Simulation summary

HSE predicts that monoclinic rubidium lanthanum cerium oxide (Rb2LaCeO4) (P2/m) has a calculated minimum direct band gap of 2.46 eV.